Relaxed structures from a DFT study of In on Hf's site near the interface of amorphous HfO2 on amorphous In3GaZn2O8

They can include metastable forms and reference structures, such as a clean host or a free molecule. Learned potentials proposed many of the starting structures, and made any amorphous part.

A periodic cell (Ga10Hf39In31O160Zn20, net moment 1 μB), relaxed in r2SCAN:
260
Lattice="11 0 0 0 11 0 0 0 26.6804" pbc="T T T"
O 4.366 5.739 0.331
In 1.742 9.252 0.275
O 5.086 0.015 0.525
O 3.483 8.254 0.737
Ga 0.845 4.081 0.758
O 10.519 5.391 0.919
In 9.635 1.831 0.957
Zn 5.074 1.877 1.099
O 0.415 7.782 1.138
O 7.018 5.288 1.425
Zn 6.91 7.374 1.428
O 7.436 9.657 1.483
O 8.858 7.332 1.58
In 9.622 9.383 1.798
O 0.591 2.61 1.925
O 0.708 10.21 1.909
In 1.888 0.952 1.997
O 1.952 5.051 1.992
In 4.878 9.498 1.955
In 3.667 6.502 2.112
Zn 7.228 0.418 2.278
In 8.892 5.257 2.345
O 3.578 2.157 2.43
Ga 0.742 6.452 2.419
O 9.243 0.404 2.485
O 6.436 2.272 2.517
Zn 5.937 4.117 2.464
O 9.151 3.194 2.768
O 5.397 7.601 2.767
O 3.139 10.403 2.933
Zn 3.034 3.796 3.304
O 2.125 7.334 3.307
O 4.607 5.016 3.472
O 5.793 10.702 3.541
O 10.512 5.915 3.674
In 1.544 9.245 3.706
Zn 4.252 0.848 3.835
O 10.267 9.078 3.891
Zn 7.759 2.432 3.974
In 10.998 3.376 3.992
O 7.889 5.613 4.241
O 0.698 1.266 4.263
In 9.95 0.117 4.516
In 5.771 6.574 4.67
In 9.242 7.367 4.678
O 1.859 3.938 4.796
O 8.01 0.686 4.946
O 7.287 8.087 4.887
In 6.643 9.938 5.323
O 3.501 1.34 5.487
O 9.785 3.64 5.643
O 7.043 3.092 5.679
O 3.839 6.907 5.678
O 1.853 9.304 5.761
Ga 8.082 4.645 5.86
In 1.541 1.151 6.23
In 2.608 5.262 6.222
O 4.747 9.706 6.333
O 6.314 5.506 6.373
O 10.659 0.033 6.518
Ga 3.357 8.465 6.524
O 9.901 7.932 6.559
Ga 4.26 0.41 6.901
Zn 5.494 3.587 6.875
In 7.627 1.426 6.955
Zn 0.323 9.165 6.978
O 7.463 10.352 7.209
O 5.567 1.568 7.422
O 8.82 5.309 7.448
O 3.82 4.229 7.505
O 1.007 5.523 7.47
In 10.57 3.969 7.669
O 2.735 0.297 7.899
O 0.848 2.25 7.918
Ga 9.139 7.048 7.941
O 9.069 2.318 8.089
Zn 6.358 6.059 8.184
O 2.84 8.084 8.258
In 10.306 0.569 8.56
O 6.333 4.074 8.809
O 7.531 7.551 8.753
O 0.496 9.755 8.857
Zn 1.467 6.712 8.968
In 7.028 9.67 9.099
Zn 2.133 1.929 9.344
O 10.409 7.01 9.286
Zn 5.419 1.299 9.428
In 2.644 9.786 9.516
In 4.312 4.455 9.559
O 4.983 10.367 9.602
O 7.286 1.183 9.729
O 9.053 10.018 9.731
In 8.007 3.333 9.766
O 10.031 4.226 9.803
O 5.268 6.429 9.833
O 3.986 2.433 9.884
O 2.644 5.629 10.23
Ga 10.506 8.784 10.243
O 10.419 1.197 10.512
O 2.31 0.445 10.73
O 1.342 8.008 10.693
Ga 9.785 5.891 10.776
In 6.996 7.057 11.017
In 3.739 7.185 11.111
O 1.648 2.946 11.183
O 7.989 5.242 11.183
O 6.683 9.106 11.193
In 8.533 0.536 11.273
O 9.154 7.639 11.329
In 10.599 3.02 11.599
O 3.551 9.152 11.582
Ga 5.163 10.116 11.58
Zn 0.752 0.362 11.818
O 8.485 2.673 11.787
In 3.557 1.908 11.922
O 4.071 4.063 12.097
In 2.035 4.766 12.106
O 10.785 9.674 12.054
O 5.444 0.9 12.237
O 10.87 5.234 12.169
O 5.377 6.773 12.55
In 1.324 8.337 12.768
Zn 8.024 4.19 12.915
O 10.808 1.475 13.134
In 9.116 8.765 13.098
O 8.133 10.712 13.119
O 2.557 6.573 13.167
Ga 4.978 5.108 13.275
O 2.629 0.975 13.563
O 5.227 9.852 13.647
O 1.2 3.884 13.943
O 6.409 4.165 13.876
O 10.693 7.491 13.871
Zn 5.859 8.042 14.021
O 7.711 7.669 14.077
Hf 6.336 0.467 14.223
Hf 10.968 5.572 14.344
Zn 3.397 10.337 14.318
O 9.239 4.512 14.402
Zn 9.734 0.641 14.635
O 2.238 8.772 14.619
Hf 1.172 1.972 14.662
O 4.278 5.314 14.996
O 5.219 1.996 15.126
Hf 3.103 7.01 15.331
O 0.44 10.883 15.337
O 8.018 0.601 15.432
Zn 8.255 6.746 15.624
O 10.434 2.34 15.667
O 4.857 7.999 15.695
Hf 5.771 3.974 15.841
O 1.452 5.893 15.791
O 5.771 10.76 16.106
O 2.437 2.348 16.203
O 9.95 5.938 16.27
O 3.084 10.713 16.26
Hf 9.337 3.805 16.384
O 6.834 5.58 16.434
O 7.485 2.959 16.468
Hf 1.345 9.739 16.68
Hf 4.291 1.221 16.821
O 7.606 8.036 17.047
O 2.394 7.83 17.199
Hf 5.758 9.036 17.204
Hf 7.787 1.014 17.37
O 4.488 3.525 17.356
O 10.751 8.315 17.375
O 0.173 4.131 17.559
Hf 0.654 6.452 17.619
O 9.493 10.775 17.679
Hf 2.11 3.366 17.872
O 5.923 1.396 18.194
O 9.254 2.2 18.25
O 8.687 4.77 18.184
Hf 9.018 8.892 18.342
Hf 6.948 6.201 18.355
O 5.292 7.439 18.453
O 4.431 9.937 18.518
O 7.22 10.12 18.467
O 1.291 10.709 18.47
O 3.366 1.878 18.653
O 2.172 5.24 18.695
O 0.931 2.207 19.114
Hf 10.524 0.612 19.235
O 6.077 4.774 19.26
Hf 5.239 2.979 19.451
Hf 10.187 3.711 19.455
O 10.692 5.903 19.475
O 8.346 7.235 19.477
Hf 3.648 8.213 19.505
O 1.538 7.782 19.785
O 10.034 9.529 19.992
Hf 2.531 0.717 20.11
In 5.911 10.695 20.092
O 6.858 2.483 20.483
Hf 1.559 5.828 20.639
O 3.639 6.517 20.636
O 4.514 1.13 20.738
O 9.869 1.994 20.703
O 8.747 4.509 20.675
O 2.729 9.779 20.795
O 0.647 0.228 21.014
O 5.027 8.892 20.969
O 4.312 3.727 21.136
O 0.526 4.032 21.058
Hf 9.304 6.362 21.123
Hf 0.707 9.121 21.217
O 7.382 10.693 21.481
O 2.309 1.963 21.741
O 0.105 6.997 21.866
Hf 7.536 3.494 21.979
Hf 0.33 2.159 22.117
O 8.054 7.61 22.101
Hf 4.411 5.507 22.241
O 6.434 5.216 22.363
O 2.271 5.659 22.543
Hf 4.181 2.166 22.65
Hf 3.909 9.161 22.641
Hf 8.22 9.53 22.693
O 1.971 8.573 22.842
O 10.255 9.419 22.809
O 4.218 0.063 23.132
O 8.879 5.34 23.053
O 6.224 2.385 23.248
O 8.947 2.603 23.271
O 4.777 7.364 23.321
O 4.05 4.065 23.634
O 0.621 0.684 23.739
O 0.469 3.269 23.838
Hf 7.287 6.577 23.803
Hf 1.368 6.871 23.839
O 7.269 8.629 24.29
O 8.638 10.906 24.291
O 3.233 1.858 24.578
Hf 9.741 4.212 24.55
Hf 7.553 1.699 24.665
Hf 10.532 10.248 24.708
O 6.154 0.196 24.929
O 10.949 5.911 24.91
O 3.763 9.221 24.891
O 5.785 5.79 25.003
O 2.808 6.305 25.077
Hf 4.149 0.145 25.279
Hf 1.195 1.899 25.287
O 0.602 8.503 25.258
O 8.058 3.503 25.48
O 8.441 6.237 25.478
Hf 3.87 4.309 25.606
Hf 4.507 7.379 25.592
Hf 7.296 9.893 26.086
O 10.864 0.567 26.217
O 10.611 3.124 26.209
O 9.304 9.14 26.227
O 2.184 3.51 26.306
Zn 6.769 4.665 26.306
O 5.302 3.143 26.365
Hf 10.048 7.11 26.364
O 2.402 0.319 26.525
O 7.943 0.968 26.646
O 6.043 8.298 26.587

A periodic cell (Ga10Hf39In31O160Zn20, charge -1), relaxed in r2SCAN:
260
Lattice="11 0 0 0 11 0 0 0 26.6804" pbc="T T T"
O 4.367 5.748 0.337
In 1.739 9.258 0.263
O 5.078 0.03 0.533
O 3.476 8.261 0.742
Ga 0.85 4.086 0.754
O 10.525 5.4 0.925
In 9.642 1.836 0.953
Zn 5.069 1.891 1.096
O 0.414 7.793 1.143
O 7.018 5.3 1.427
Zn 6.914 7.386 1.423
O 7.434 9.659 1.482
O 8.861 7.34 1.598
In 9.62 9.393 1.794
O 0.596 2.617 1.928
In 4.877 9.503 1.949
O 0.706 10.22 1.905
In 1.893 0.957 1.98
O 1.953 5.057 1.991
In 3.664 6.512 2.112
Zn 7.224 0.434 2.246
In 8.893 5.261 2.343
O 3.576 2.164 2.43
Ga 0.738 6.455 2.415
O 9.241 0.412 2.484
O 6.432 2.284 2.517
Zn 5.933 4.128 2.456
O 9.15 3.198 2.766
O 5.395 7.609 2.768
O 3.137 10.41 2.931
Zn 3.032 3.804 3.3
O 2.12 7.337 3.31
O 4.606 5.022 3.471
O 5.795 10.714 3.53
O 10.513 5.917 3.676
In 1.539 9.252 3.694
Zn 4.25 0.853 3.833
O 10.264 9.086 3.888
Zn 7.756 2.432 3.971
In 10.999 3.379 3.99
O 7.888 5.617 4.239
O 0.692 1.272 4.266
In 9.945 0.124 4.514
In 5.77 6.579 4.665
In 9.238 7.373 4.665
O 1.859 3.947 4.792
O 8.007 0.692 4.948
O 7.285 8.093 4.882
In 6.639 9.947 5.309
O 3.498 1.342 5.485
O 9.784 3.645 5.638
O 7.042 3.093 5.679
O 3.836 6.912 5.671
O 1.844 9.31 5.75
Ga 8.079 4.646 5.856
In 1.538 1.145 6.228
In 2.607 5.268 6.219
O 4.741 9.709 6.316
O 6.31 5.509 6.367
O 10.651 0.032 6.516
O 9.897 7.93 6.549
Ga 3.349 8.472 6.512
Ga 4.256 0.409 6.901
Zn 5.49 3.586 6.872
In 7.62 1.424 6.962
Zn 0.317 9.164 6.973
O 7.451 10.349 7.2
O 5.56 1.571 7.417
O 8.815 5.308 7.443
O 3.818 4.235 7.501
O 1.002 5.528 7.461
In 10.57 3.971 7.666
O 2.726 0.288 7.889
O 0.848 2.251 7.911
Ga 9.13 7.05 7.931
O 9.072 2.318 8.079
Zn 6.347 6.056 8.18
O 2.828 8.087 8.241
In 10.304 0.569 8.561
O 7.523 7.55 8.739
O 6.327 4.071 8.799
O 0.489 9.754 8.849
Zn 1.46 6.716 8.964
In 7.017 9.667 9.091
O 10.399 7.01 9.274
Zn 5.413 1.3 9.432
Zn 2.118 1.928 9.351
In 2.635 9.78 9.513
In 4.306 4.448 9.56
O 4.971 10.369 9.58
O 7.284 1.187 9.704
O 9.044 10.018 9.72
In 8.009 3.341 9.754
O 10.033 4.225 9.791
O 5.263 6.419 9.828
O 3.976 2.428 9.877
O 2.636 5.631 10.215
Ga 10.499 8.786 10.242
O 10.42 1.195 10.513
O 2.3 0.44 10.725
O 1.325 8.006 10.682
Ga 9.784 5.893 10.765
In 6.996 7.054 11.013
In 3.743 7.169 11.121
O 1.639 2.944 11.168
O 7.989 5.243 11.161
O 6.651 9.09 11.165
In 8.526 0.546 11.261
O 9.15 7.645 11.322
In 10.593 3.018 11.607
O 3.54 9.143 11.556
Ga 5.146 10.113 11.569
Zn 0.757 0.37 11.844
O 8.48 2.678 11.767
In 3.55 1.906 11.925
O 10.789 9.678 12.05
O 4.056 4.067 12.071
In 2.021 4.766 12.091
O 5.425 0.886 12.219
O 10.86 5.229 12.153
O 5.389 6.759 12.543
In 1.331 8.334 12.76
Zn 8.025 4.195 12.904
O 10.786 1.473 13.145
O 2.583 6.574 13.134
In 9.123 8.78 13.096
O 8.078 10.692 13.065
Ga 4.967 5.097 13.264
O 2.589 0.975 13.548
O 5.2 9.84 13.642
O 6.38 4.098 13.81
O 10.704 7.488 13.847
O 1.194 3.881 13.916
Zn 5.856 8.037 14.009
O 7.711 7.683 14.059
Hf 6.339 0.419 14.235
Hf 10.962 5.566 14.347
Zn 3.375 10.358 14.331
O 9.2 4.556 14.392
O 2.247 8.764 14.608
Zn 9.748 0.678 14.686
Hf 1.153 1.99 14.69
O 4.295 5.299 14.989
O 5.193 1.94 15.096
Hf 3.112 7.004 15.331
O 8.043 0.446 15.426
O 0.459 10.909 15.363
Zn 8.277 6.731 15.582
O 10.409 2.398 15.662
O 4.878 7.971 15.687
Hf 5.793 3.912 15.792
O 1.479 5.865 15.774
O 5.782 10.733 16.128
O 2.437 2.357 16.207
O 9.995 5.957 16.216
O 3.08 10.713 16.271
O 7.478 2.838 16.376
Hf 9.258 3.862 16.423
O 6.924 5.474 16.38
Hf 1.346 9.732 16.701
Hf 4.319 1.195 16.841
O 7.644 7.951 17.054
O 2.397 7.815 17.18
Hf 5.802 8.956 17.22
O 4.565 3.453 17.331
Hf 7.803 0.956 17.352
O 10.769 8.293 17.378
O 0.156 4.127 17.564
Hf 0.644 6.421 17.597
O 9.518 10.721 17.674
Hf 2.065 3.342 17.885
O 5.95 1.352 18.236
O 9.257 2.125 18.244
O 8.654 4.692 18.201
Hf 7.086 6.042 18.346
O 5.319 7.401 18.444
Hf 9.031 8.849 18.351
O 4.459 9.91 18.51
O 7.245 10.067 18.457
O 1.297 10.69 18.486
O 3.366 1.876 18.658
O 2.181 5.216 18.687
O 0.915 2.183 19.118
Hf 10.51 0.602 19.236
O 5.978 4.813 19.294
Hf 5.245 2.993 19.442
Hf 10.084 3.721 19.42
O 10.713 5.927 19.485
O 8.345 7.222 19.505
Hf 3.705 8.18 19.5
O 1.577 7.783 19.801
O 10.045 9.499 20.004
Hf 2.528 0.715 20.115
In 5.914 10.703 20.059
O 6.861 2.505 20.489
Hf 1.558 5.816 20.622
O 3.648 6.492 20.638
O 4.513 1.122 20.747
O 9.839 1.995 20.7
O 8.742 4.545 20.726
O 2.746 9.787 20.809
O 0.641 0.232 21.017
O 0.5 4.032 21.04
O 5.042 8.884 20.973
Hf 9.322 6.386 21.13
O 4.314 3.71 21.153
Hf 0.73 9.118 21.209
O 7.383 10.693 21.459
O 2.305 1.966 21.743
O 0.124 7.008 21.886
Hf 7.526 3.504 21.988
Hf 0.32 2.184 22.084
O 8.058 7.622 22.117
Hf 4.412 5.497 22.232
O 6.434 5.223 22.387
O 2.271 5.65 22.541
Hf 4.179 2.162 22.644
Hf 3.915 9.165 22.632
Hf 8.219 9.544 22.685
O 10.252 9.428 22.811
O 1.978 8.58 22.855
O 4.23 0.061 23.14
O 8.883 5.371 23.092
O 6.222 2.388 23.264
O 8.94 2.615 23.28
O 4.773 7.368 23.329
O 4.049 4.064 23.641
O 0.619 0.691 23.736
O 0.463 3.275 23.83
Hf 7.287 6.591 23.808
Hf 1.367 6.87 23.822
O 7.264 8.648 24.292
O 8.634 10.919 24.294
Hf 9.746 4.216 24.547
O 3.227 1.854 24.578
Hf 7.551 1.712 24.673
Hf 10.532 10.258 24.696
O 6.154 0.206 24.942
O 10.949 5.919 24.917
O 3.755 9.227 24.901
O 5.784 5.799 25.011
O 2.806 6.306 25.079
Hf 4.148 0.149 25.278
Hf 1.194 1.906 25.272
O 0.597 8.509 25.258
O 8.069 3.511 25.498
O 8.426 6.271 25.507
Hf 3.872 4.321 25.605
Hf 4.5 7.384 25.586
Hf 7.298 9.894 26.08
O 10.863 0.578 26.214
O 10.619 3.135 26.212
O 9.305 9.15 26.231
O 2.19 3.513 26.305
Zn 6.777 4.683 26.304
O 5.308 3.156 26.367
Hf 10.052 7.12 26.361
O 2.4 0.324 26.528
O 6.035 8.31 26.589
O 7.939 0.974 26.661

A periodic cell (Ga10Hf39In31O160Zn20, charge -1), relaxed in r2SCAN:
260
Lattice="11 0 0 0 11 0 0 0 26.6804" pbc="T T T"
O 7.873 0.935 0.024
In 1.694 9.273 0.217
O 4.348 5.682 0.306
O 4.984 0.072 0.558
O 3.442 8.26 0.69
Ga 0.841 4.107 0.762
In 9.592 1.865 0.934
O 10.513 5.417 0.921
Zn 5.029 1.947 1.088
O 0.417 7.795 1.108
O 6.98 5.36 1.477
Zn 6.912 7.456 1.464
O 7.406 9.643 1.466
O 8.865 7.368 1.578
In 9.593 9.43 1.769
O 0.568 2.635 1.933
In 4.823 9.517 1.933
O 0.68 10.228 1.88
In 1.855 0.971 1.991
O 1.939 5.068 2.005
In 3.655 6.508 2.066
Zn 7.182 0.448 2.169
In 8.882 5.286 2.328
O 3.543 2.187 2.422
Ga 0.727 6.476 2.403
O 9.206 0.438 2.478
O 6.398 2.311 2.513
Zn 5.936 4.158 2.513
O 9.122 3.22 2.763
O 5.349 7.634 2.767
O 3.102 10.432 2.933
Zn 3.013 3.824 3.305
O 2.12 7.357 3.281
O 4.581 5.047 3.49
O 5.779 10.735 3.505
O 10.505 5.941 3.668
In 1.518 9.258 3.686
Zn 4.239 0.875 3.813
O 10.252 9.106 3.876
Zn 7.735 2.425 3.959
In 10.983 3.396 3.978
O 7.888 5.636 4.242
O 0.683 1.279 4.256
In 9.932 0.139 4.504
In 5.754 6.603 4.664
In 9.228 7.394 4.657
O 1.845 3.941 4.808
O 7.272 8.118 4.854
O 7.999 0.706 4.956
In 6.627 9.971 5.287
O 3.494 1.358 5.475
O 9.794 3.668 5.642
O 7.051 3.107 5.682
O 3.83 6.925 5.681
O 1.836 9.313 5.748
Ga 8.088 4.662 5.854
In 1.536 1.166 6.219
In 2.615 5.271 6.215
O 4.734 9.726 6.305
O 6.316 5.532 6.366
O 10.651 0.052 6.515
O 9.894 7.942 6.545
Ga 3.344 8.488 6.513
Ga 4.255 0.427 6.888
Zn 5.502 3.604 6.869
In 7.626 1.432 6.971
Zn 0.31 9.183 6.97
O 7.44 10.355 7.191
O 5.561 1.583 7.413
O 3.829 4.245 7.505
O 8.82 5.314 7.455
O 1.02 5.542 7.468
In 10.589 3.985 7.662
O 2.733 0.305 7.89
O 0.863 2.261 7.92
Ga 9.154 7.055 7.936
O 9.09 2.33 8.079
Zn 6.366 6.071 8.178
O 2.85 8.103 8.254
In 10.33 0.587 8.566
O 7.548 7.56 8.75
O 6.343 4.084 8.8
O 0.507 9.764 8.853
Zn 1.489 6.73 8.966
In 7.033 9.677 9.085
O 10.433 7.028 9.273
Zn 5.419 1.303 9.424
Zn 2.141 1.935 9.358
In 2.654 9.799 9.518
In 4.323 4.458 9.561
O 4.976 10.371 9.593
O 7.294 1.202 9.685
In 8.037 3.366 9.739
O 9.064 10.033 9.723
O 10.072 4.238 9.794
O 5.287 6.431 9.831
O 3.993 2.438 9.887
O 2.658 5.647 10.23
Ga 10.53 8.803 10.253
O 10.448 1.198 10.528
O 2.327 0.448 10.744
O 1.363 8.027 10.704
Ga 9.829 5.91 10.764
In 7.03 7.072 11.011
O 8.029 5.267 11.142
In 3.771 7.193 11.111
In 8.532 0.568 11.242
O 1.666 2.95 11.189
O 6.67 9.101 11.162
O 9.194 7.666 11.325
In 10.623 3.025 11.612
O 3.57 9.152 11.614
Ga 5.174 10.129 11.577
O 8.513 2.695 11.749
Zn 0.784 0.393 11.868
In 3.585 1.908 11.942
O 4.077 4.073 12.072
In 2.051 4.775 12.107
O 10.832 9.695 12.075
O 5.455 0.885 12.227
O 10.897 5.246 12.163
O 5.414 6.762 12.54
In 1.381 8.358 12.791
Zn 8.074 4.226 12.871
O 8.091 10.711 13.039
In 9.157 8.806 13.098
O 10.828 1.494 13.184
Ga 5.02 5.09 13.245
O 2.613 6.581 13.179
O 2.621 1.003 13.587
O 6.423 4.056 13.745
O 5.258 9.855 13.683
O 10.738 7.512 13.863
O 1.23 3.909 13.951
O 7.742 7.67 14.012
Zn 5.888 8.037 14.007
Hf 6.423 0.388 14.27
O 9.222 4.613 14.37
Hf 0.006 5.593 14.357
Zn 3.425 10.372 14.351
Zn 9.818 0.698 14.727
Hf 1.2 2.012 14.741
O 2.285 8.759 14.678
O 4.363 5.268 14.985
O 5.212 1.902 15.064
Hf 3.186 6.96 15.327
O 8.169 0.231 15.461
Zn 8.297 6.711 15.532
O 0.553 10.998 15.462
O 10.403 2.425 15.693
Hf 5.867 3.839 15.735
O 4.921 7.971 15.679
O 1.507 5.904 15.805
O 10.018 5.943 16.239
O 5.879 10.762 16.198
O 2.441 2.384 16.299
O 7.546 2.701 16.292
O 7.046 5.364 16.334
O 3.202 10.703 16.286
Hf 9.218 3.894 16.385
Hf 1.438 9.717 16.717
Hf 4.391 1.217 16.863
O 7.682 7.888 17.022
O 4.795 3.357 17.339
O 2.548 7.768 17.271
O 10.86 8.255 17.312
Hf 5.875 8.931 17.26
Hf 7.852 0.844 17.366
O 0.058 4.057 17.625
Hf 0.628 6.352 17.626
O 9.616 10.693 17.911
Hf 1.876 3.177 18.031
O 8.602 4.59 18.202
O 6.013 1.291 18.306
Hf 7.052 5.989 18.331
Hf 9.116 8.755 18.303
O 5.29 7.323 18.36
O 7.313 9.983 18.423
O 9.039 1.985 18.58
O 1.78 10.324 18.554
O 3.377 1.86 18.688
O 2.152 5.111 18.697
O 4.643 9.803 18.691
O 0.799 1.958 19.192
Hf 3.477 8.155 19.169
O 5.986 4.813 19.393
Hf 5.243 2.983 19.46
Hf 9.991 3.648 19.464
O 10.672 5.906 19.48
O 8.286 7.165 19.457
Hf 9.93 0.422 19.837
O 1.49 7.709 19.753
O 10.101 9.158 20.031
Hf 2.537 0.565 20.054
In 6.161 10.914 20.11
O 6.818 2.448 20.58
Hf 1.56 5.785 20.608
O 3.699 6.684 20.577
O 8.701 4.581 20.723
O 4.54 1.111 20.754
O 3.016 9.617 20.829
O 8.229 10.863 20.907
O 0.628 0.078 21.01
O 9.772 2.124 21.011
O 0.547 4.024 20.979
O 4.215 3.74 21.086
Hf 9.311 6.426 21.107
Hf 0.76 9.007 21.258
O 2.319 1.895 21.696
O 5.961 9.627 21.823
O 0.142 6.966 21.911
Hf 7.561 3.501 22.032
Hf 0.434 2.261 22.136
Hf 4.437 5.54 22.117
O 8.043 7.656 22.087
O 6.439 5.2 22.386
O 2.324 5.674 22.484
Hf 7.976 9.614 22.544
Hf 4.152 2.199 22.618
Hf 4.07 9.232 22.66
O 10.113 9.419 22.771
O 2.024 8.572 22.879
O 8.892 5.389 23.074
O 4.04 0.148 23.191
O 6.181 2.378 23.272
O 4.842 7.359 23.264
O 8.807 2.705 23.483
O 4.077 4.121 23.569
O 0.58 0.722 23.723
O 0.428 3.33 23.837
Hf 7.291 6.603 23.784
Hf 1.385 6.873 23.801
O 8.495 10.966 24.205
O 7.287 8.626 24.301
O 3.216 1.986 24.614
Hf 9.662 4.287 24.648
Hf 10.408 10.277 24.6
Hf 7.434 1.789 24.79
O 3.836 9.235 24.847
O 10.973 5.941 24.935
O 6.08 0.203 24.957
O 5.815 5.821 25.012
O 2.829 6.287 25.034
O 0.548 8.544 25.214
Hf 4.085 0.203 25.282
Hf 1.13 1.918 25.292
Hf 3.85 4.253 25.534
O 8.464 6.202 25.48
Hf 4.504 7.361 25.558
O 8.075 3.517 25.732
Hf 7.256 9.871 26.04
O 10.765 0.597 26.17
O 10.619 3.151 26.221
O 9.268 9.171 26.196
O 5.342 3.091 26.257
O 2.166 3.523 26.319
Hf 10.055 7.158 26.335
Zn 6.72 4.733 26.361
O 2.325 0.344 26.491
O 6.004 8.305 26.594
